Simulation summary

orthorhombic NbVO5 (Pmn2_1, orthorhombic)
functional: PET-OMAD-S+D3(BJ) (machine-learned potential)
mean atomic volume: 12.8 Å³/atom

Nb5W4 (I4/mmm), (100) surface, 9.7 Å film
functional: DFT (r2SCAN)
E_vac − E_F: 3.96 eV